Simulation summary

r²SCAN run on BaPd2In2 (No. 139) finished: mean Bader charge (Ba) = 1.32 e, mean Bader charge (Pd) = -0.80 e, mean Bader charge (In) = 0.14 e
r²SCAN run on Mg14CrSb (No. 187) finished: mean Bader charge (Cr) = -3.61 e, mean Bader charge (Sb) = -2.68 e
r2SCAN+U run on Sr3TiTaO7 (No. 44) finished: mean Bader charge (Sr) = 1.60 e, mean Bader charge (Ti) = 2.17 e, mean Bader charge (Ta) = 2.84 e, mean Bader charge (O) = -1.40 e
r2SCAN+U run on NaTl2WF6 (No. 12) finished: mean Bader charge (Na) = 0.91 e, mean Bader charge (Tl) = 0.89 e, mean Bader charge (W) = 2.18 e, mean Bader charge (F) = -0.81 e